Computed values

B4AlNP4 (space group R3m) by r2SCAN -> theoretical density 2.985 g cm⁻³, mean nearest-neighbor separation 1.883 Å, cell length a 3.188 Å, lattice constant c 39.45 Å, mean radius of the first coordination shell around the boron site 1.929 Å
ordered In0.5Al0.5Sb (space group P-4m2, no. 115) by PBEsol -> theoretical density 5.040 g cm⁻³, mean nearest-neighbor separation 2.713 Å, cell length a 4.481 Å, lattice constant c 6.322 Å, min. NN distance for In 2.803 Å
Fe3Al (space group P63/mmc), at 12 GPa by PBEsol (remark: doubtful) -> theoretical density 7.372 g cm⁻³ [experimental value: Fe3Al (Fm-3m) at ambient pressure: density = 6.72 g/cm³]
SbAlNAs (space group P3m1, no. 156) by PBE -> theoretical density 4.720 g cm⁻³, mean nearest-neighbor separation 2.160 Å, cell length a 3.998 Å, lattice constant c 6.041 Å, average nearest-neighbor distance at the 3-coordinate Sb site 2.341 Å
LiH2N (space group P-42_1m, no. 113) by PBE+D3(BJ) -> theoretical density 1.368 g cm⁻³, mean nearest-neighbor separation 1.291 Å, cell length a 3.580 Å, lattice constant c 4.349 Å, min. NN distance for Li 2.067 Å [experimental value: LiH2N (tetragonal, I-4): density = 1.18 g/cm³]
Cu3PO4F3 (space group R3, no. 146) by PBE -> theoretical density 3.423 g cm⁻³, mean nearest-neighbor separation 1.738 Å, cell length a 11.24 Å, lattice constant c 4.559 Å, average nearest-neighbor distance at the 4-coordinate Cu site 1.960 Å
IrPt (space group Pm-3m, no. 221) by r2SCAN -> theoretical density 21.26 g cm⁻³, mean nearest-neighbor separation 2.698 Å, cell length a 3.116 Å, min. NN distance for Pt 2.698 Å
AgLaTe2 (space group R-3m, no. 166) by PBE -> theoretical density 6.573 g cm⁻³, mean nearest-neighbor separation 3.145 Å, cell length a 4.629 Å, lattice constant c 20.50 Å, average nearest-neighbor distance at the 6-coordinate Ag site 3.116 Å
Au2ZnSiSe4 (space group I-4, no. 82) by r2SCAN -> theoretical density 7.022 g cm⁻³, mean nearest-neighbor separation 2.401 Å, cell length a 5.871 Å, lattice constant c 11.02 Å, average nearest-neighbor distance at the 4-coordinate Au site 2.612 Å
Li2CaMgP2O8 (space group P-3, no. 147) by PBE -> theoretical density 2.976 g cm⁻³, mean nearest-neighbor separation 1.716 Å, cell length a 5.013 Å, lattice constant c 6.876 Å, average nearest-neighbor distance at the 12-coordinate Ca site 2.779 Å
ordered AgLiCl1.5Br0.5 (space group Pmm2, no. 25) by PBE -> theoretical density 4.149 g cm⁻³, mean nearest-neighbor separation 2.663 Å, cell length a 3.861 Å, unit-cell parameter b 5.495 Å, lattice constant c 7.844 Å, average nearest-neighbor distance at the 6-coordinate Li site 2.696 Å
Sc2BN3 (space group P4/mmm) by PBEsol -> theoretical density 3.904 g cm⁻³, mean nearest-neighbor separation 1.868 Å, cell length a 3.082 Å, lattice constant c 12.78 Å, average nearest-neighbor distance at the 6-coordinate B site 2.154 Å
Ba3Zr2O7 (space group I4/mmm, no. 139) by PBEsol -> theoretical density 6.199 g cm⁻³, mean nearest-neighbor separation 2.248 Å, cell length a 4.181 Å, lattice constant c 21.65 Å, mean radius of the first coordination shell around the oxygen site 2.094 Å
ordered Hg3P0.5As0.5 (space group P-6m2, no. 187) by PBE -> theoretical density 10.75 g cm⁻³, mean nearest-neighbor separation 2.944 Å, cell length a 4.843 Å, lattice constant c 9.956 Å, mean radius of the first coordination shell around the mercury site 3.226 Å
ordered Cs0.5Rb0.5PbI3 (space group P4/mmm, no. 123) by PBEsol -> theoretical density 4.765 g cm⁻³, mean nearest-neighbor separation 3.375 Å, cell length a 6.227 Å, lattice constant c 12.53 Å, average nearest-neighbor distance at the 2-coordinate I site 3.120 Å
Mg14AgSb (space group P-6m2, no. 187) by r2SCAN -> theoretical density 2.718 g cm⁻³, mean nearest-neighbor separation 3.091 Å, average nearest-neighbor distance at the 12-coordinate Ag site 3.103 Å
TaW2ReS8 (space group Pmm2, no. 25) by PBE+D3(BJ) -> theoretical density 7.915 g cm⁻³, mean nearest-neighbor separation 2.406 Å, cell length a 3.203 Å, unit-cell parameter b 11.77 Å, lattice constant c 5.515 Å, average nearest-neighbor distance at the 6-coordinate Re site 2.396 Å
PbSi3Ge4 (space group Pm) by PBE -> theoretical density 4.934 g cm⁻³, mean nearest-neighbor separation 2.468 Å, cell length a 7.122 Å, unit-cell parameter b 4.082 Å, lattice constant c 7.146 Å, lattice angle β of the conventional cell 109.5 °
PbSi4CGe4 (space group R3m, no. 160) by PBE -> theoretical density 4.849 g cm⁻³, mean nearest-neighbor separation 2.318 Å, cell length a 3.589 Å, lattice constant c 57.28 Å, mean radius of the first coordination shell around the lead site 2.484 Å
Mg2MoB6 (space group P6/mmm) by PBEsol -> theoretical density 4.227 g cm⁻³, mean nearest-neighbor separation 1.971 Å, cell length a 3.014 Å, lattice constant c 10.46 Å, average nearest-neighbor distance at the 12-coordinate Mo site 2.407 Å
HfSnTe4 (space group P-3m1, no. 164) by PBE+D3(BJ) -> theoretical density 7.409 g cm⁻³, mean nearest-neighbor separation 2.913 Å, cell length a 3.998 Å, lattice constant c 13.08 Å, average nearest-neighbor distance at the 3-coordinate Te site 2.913 Å
SbB2N3 (space group P63/mmc) by rev-vdW-DF2 -> theoretical density 4.401 g cm⁻³, mean nearest-neighbor separation 1.811 Å, cell length a 3.133 Å, lattice constant c 16.46 Å, average nearest-neighbor distance at the 3-coordinate Sb site 1.809 Å
ordered Mo0.5W0.5N (space group P-6m2, no. 187), P-6m2 site ordering, fraction of unlike pairs = 6% by PBE -> theoretical density 12.61 g cm⁻³, mean nearest-neighbor separation 2.176 Å, cell length a 2.856 Å, lattice constant c 22.96 Å
ordered CuIn0.5Al0.5S2 (space group P-3m1, no. 164) by PBE -> theoretical density 3.895 g cm⁻³, mean nearest-neighbor separation 2.243 Å, cell length a 3.743 Å, lattice constant c 13.95 Å, mean radius of the first coordination shell around the sulfur site 2.350 Å